Crystal; Space group; Case; Functional; Remark; Result
m-ZrO2; -; Os on the Zr site, charge 0, spin 1, about C1 symmetry, nucleus: O with 1 Os at 1.92 Å and 2 Zr at 2.08 to 2.22 Å, 1.92 Å from the atom with the most spin; DD-PBE0 on HSE06 geometries; -; "isotropic ¹⁷O hyperfine coupling a -5.13 MHz; axial ¹⁷O hyperfine coupling b (A∥ = a + 2b) 6.47 MHz; quadrupole coupling eQVzz/h of ¹⁷O -3.56 MHz; net spin on the atom (in its Voronoi cell) 0.158 electrons"
Ag; #225; vacancy-mediated migration of Sc, occupying the Ag lattice site, associated with a missing Ag atom; DFT-r2SCAN; not checked against measurements; "migration barrier (in all three dimensions) 0.59 eV; top of the highest hop in which the guest moves (above the lowest guest-vacancy pair) 0.58 eV; solute-vacancy binding energy (positive if they attract) 0.02 eV"
Ru(MeCp)2 adsorbed on Ru(0001) precovered with 7.5 O per nm²; -; supercell area of 1.59 nm²; optB88-vdW//rev-vdW-DF2; the same calculation in rev-vdW-DF2 missed its lab check on clean surfaces; "adsorption energy (negative if bound) -1.42 eV; change in adsorption energy from the clean surface (positive if weaker) -0.15 eV"
TiSi; #62; Ge on the Si site; PBEsol on r²SCAN geometries; not checked against measurements; solution energy (against bulk Ge and bulk Si) 0.40 eV